Computed values

Formula & Case & Method & Remark & Result \\
\hline
F-43m ZnTe containing 5.6×10²⁰ cm⁻³ of As_Te defects (3.12% of Te sites) & periodic impurity array (q = 0), undoped r2SCAN+rVV10 latt. params., w/o SOC & r2SCAN & not checked against measurements & shift of the valence band edge on doping (aligned at the host's cores) 0.070 eV; spectral weight kept by the valence band edge 97 %; share of the valence band edge on As 3.9 %; shift of the conduction band edge on doping (aligned at the host's cores) 0.014 eV; spectral weight kept by the conduction band edge 99 %; share of the conduction band edge on As 1.8 % \\
crystalline InGaZnO$_{4}$ (R3m) at a substitutional La doping level of 1.4×10²¹/cm³ (Zn-site fraction 11.1%) & periodically doped crystal, Ga and Zn segregated by layer, neutral dopants, cell held at the pristine r2SCAN size and shape, no spin-orbit interaction & r2SCAN & not checked against measurements & shift of the valence band edge on doping (aligned at the host's cores) -0.183 eV; spectral weight kept by the valence band edge 78 %; share of the valence band edge on La 0.4 %; shift of the conduction band edge on doping (aligned at the host's cores) 0.036 eV; spectral weight kept by the conduction band edge 94 %; share of the conduction band edge on La 0.8 % \\
2H-MoTe$_{2}$ (P63/mmc) with a substitutional Si_Te density of 5.4×10²⁰ cm⁻³ (2.08% of the Te sublattice) & layered crystal in bulk form, neutral dopant superlattice, r2SCAN+rVV10 cell parameters of the undoped host, SOC excluded & LAK on r²SCAN+rVV10 geometries & not checked against measurements & shift of the valence band edge on doping (aligned at the host's cores) -0.018 eV; spectral weight kept by the valence band edge 95 %; share of the valence band edge on Si 0.2 %; shift of the conduction band edge on doping (aligned at the host's cores) 0.003 eV; spectral weight kept by the conduction band edge 93 %; share of the conduction band edge on Si 0.2 % \\
GaAs (F-43m) with P on 6.25% of the As sites (1.4×10²¹ cm⁻³) & periodic array of neutral dopants, at the undoped r2SCAN lattice, no spin-orbit coupling & LAK on r²SCAN geometries & not checked against measurements & shift of the valence band edge on doping (aligned at the host's cores) -0.029 eV; spectral weight kept by the valence band edge 99 %; share of the valence band edge on P 3.8 %; shift of the conduction band edge on doping (aligned at the host's cores) -0.007 eV; spectral weight kept by the conduction band edge 100 %; share of the conduction band edge on P 3.3 % \\
F-43m AlP containing 7.6×10²⁰ cm⁻³ of Sn_Al defects (3.12% of Al sites) & periodic dopants in charge state q = 0, undoped lattice parameters from r2SCAN, w/o SOC & TASK on r²SCAN geometries & not checked against measurements & shift of the valence band edge on doping (aligned at the host's cores) -0.038 eV; spectral weight kept by the valence band edge 99 %; share of the valence band edge on Sn 0.8 %; shift of the conduction band edge on doping (aligned at the host's cores) -0.084 eV; spectral weight kept by the conduction band edge 99 %; share of the conduction band edge on Sn 5.1 % \\
F-43m AlAs containing 3.4×10²⁰ cm⁻³ of Sn_Al defects (1.56% of Al sites) & periodic dopants in charge state q = 0, undoped lattice parameters from r2SCAN, w/o SOC & TASK on r²SCAN geometries & not checked against measurements; dopant states pin the Fermi level, so the carrier count is an estimate & shift of the valence band edge on doping (aligned at the host's cores) -0.009 eV; spectral weight kept by the valence band edge 99 %; share of the valence band edge on Sn 0.6 %; spin splitting of the valence band edge (minority minus majority) 0.006 eV; shift of the conduction band edge on doping (aligned at the host's cores) -0.025 eV; spectral weight kept by the conduction band edge 100 % \\
ZnTe (F-43m) with Cl on 3.12% of the Te sites (5.6×10²⁰ cm⁻³) & periodic array of neutral dopants, at the undoped r2SCAN+rVV10 lattice, no spin-orbit coupling & LAK on r²SCAN geometries & not checked against measurements; its carriers are neither clearly free nor bound & shift of the valence band edge on doping (aligned at the host's cores) -0.072 eV; spectral weight kept by the valence band edge 95 %; share of the valence band edge on Cl 0.5 % \\
cubic SrTiO$_{3}$ (Pm-3m) doped with Sb on 6.25% of the Ti sites (1.0×10²¹ cm⁻³) & periodic dopants in charge state q = 0, undoped lattice parameters from r2SCAN, w/o SOC & HSE06 on r²SCAN geometries & not checked against measurements; forms that distort the whole host were lower & shift of the valence band edge on doping (aligned at the host's cores) -0.087 eV; spectral weight kept by the valence band edge 99 %; share of the valence band edge on Sb 0.0 %; shift of the conduction band edge on doping (aligned at the host's cores) 0.077 eV; spectral weight kept by the conduction band edge 90 %; share of the conduction band edge on Sb 0.1 % \\
wurtzite CdS (P63mc) with Ga on 6.25% of the Cd sites (1.2×10²¹ cm⁻³) & periodic array of neutral dopants, at the undoped r2SCAN+rVV10 lattice, no spin-orbit coupling & HSE06 on r²SCAN geometries & not checked against measurements & shift of the valence band edge on doping (aligned at the host's cores) -0.063 eV; spectral weight kept by the valence band edge 88 %; share of the valence band edge on Ga 0.1 %; shift of the conduction band edge on doping (aligned at the host's cores) -0.405 eV; spectral weight kept by the conduction band edge 83 %; share of the conduction band edge on Ga 13 % \\
GaAlAs$_{2}$ (P-4m2) at a substitutional Mg doping level of 1.4×10²¹/cm³ (12.5% of Al positions) & neutral dopants arranged periodically in an ordered alloy, fixed undoped r2SCAN cell, without spin-orbit interaction & HSE06 on r²SCAN geometries & not checked against measurements & shift of the valence band edge on doping (aligned at the host's cores) 0.114 eV; spectral weight kept by the valence band edge 96 %; share of the valence band edge on Mg 0.9 %; shift of the conduction band edge on doping (aligned at the host's cores) 0.055 eV; spectral weight kept by the conduction band edge 99 %; share of the conduction band edge on Mg 0.2 % \\
F-43m SiGe containing 7.3×10²⁰ cm⁻³ of Se_Si defects (3.12% of Si sites) & chemically ordered alloy, ordered neutral dopants, lattice constants fixed at pristine r2SCAN values, dopant site symmetry -43m, SOC neglected & r2SCAN & not checked against measurements; its carriers are neither clearly free nor bound & shift of the valence band edge on doping (aligned at the host's cores) -0.099 eV; spectral weight kept by the valence band edge 96 %; share of the valence band edge on Se 2.1 % \\
F-43m BP containing 6.7×10²⁰ cm⁻³ of Se_P defects (1.56% of P sites) & periodic dopants in charge state q = 0, undoped lattice parameters from r2SCAN, w/o SOC & HSE06 on r²SCAN geometries & not checked against measurements & shift of the valence band edge on doping (aligned at the host's cores) -0.035 eV; spectral weight kept by the valence band edge 99 %; share of the valence band edge on Se 0.6 %; shift of the conduction band edge on doping (aligned at the host's cores) -0.071 eV; spectral weight kept by the conduction band edge 98 %; share of the conduction band edge on Se 2.3 % \\
MgZnO$_{2}$ (Pmc21) with 6.25% of the Zn sites occupied by Ce (1.3×10²¹ cm⁻³) & neutral dopants arranged periodically in an ordered alloy, fixed undoped r2SCAN cell, without spin-orbit interaction & LAK on r²SCAN geometries & not checked against measurements & shift of the valence band edge on doping (aligned at the host's cores) -0.039 eV; spectral weight kept by the valence band edge 89 %; share of the valence band edge on Ce 0.0 %; spin splitting of the valence band edge (minority minus majority) 0.000 eV; shift of the conduction band edge on doping (aligned at the host's cores) 0.046 eV; spectral weight kept by the conduction band edge 89 % \\
AlSb (F-43m) with Ge on 6.25% of the Sb sites (1.1×10²¹ cm⁻³) & periodic array of neutral dopants, at the undoped r2SCAN+rVV10 lattice, no spin-orbit coupling & LAK on r²SCAN geometries & not checked against measurements & shift of the valence band edge on doping (aligned at the host's cores) 0.136 eV; spectral weight kept by the valence band edge 99 %; share of the valence band edge on Ge 6.0 %; shift of the conduction band edge on doping (aligned at the host's cores) 0.089 eV; spectral weight kept by the conduction band edge 99 %; share of the conduction band edge on Ge 1.4 % \\
2H-MoS$_{2}$ (P63/mmc) with a substitutional Cl_S density of 3.7×10²⁰ cm⁻³ (1% of the S sublattice) & layered bulk, q = 0 dopants in a periodic supercell, cell fixed at the host r2SCAN+rVV10 lattice, dopant site m, spin-orbit coupling not included & LAK on r²SCAN+rVV10 geometries & not checked against measurements; another form is close in energy, and other methods may prefer it & shift of the valence band edge on doping (aligned at the host's cores) -0.008 eV; spectral weight kept by the valence band edge 99 %; share of the valence band edge on Cl 0.1 %; spin splitting of the valence band edge (minority minus majority) 0.012 eV; shift of the conduction band edge on doping (aligned at the host's cores) -0.015 eV; spectral weight kept by the conduction band edge 86 % \\
Cl-substituted GaN (P63mc, N-site dopant fraction 1.39%, dopant density 6.1×10²⁰ cm⁻³) & periodic dopants in charge state q = 0, undoped lattice parameters from r2SCAN, w/o SOC & r2SCAN & not checked against measurements & shift of the valence band edge on doping (aligned at the host's cores) -0.049 eV; spectral weight kept by the valence band edge 98 %; share of the valence band edge on Cl 0.1 %; shift of the conduction band edge on doping (aligned at the host's cores) -0.075 eV; spectral weight kept by the conduction band edge 98 %; share of the conduction band edge on Cl 0.4 % \\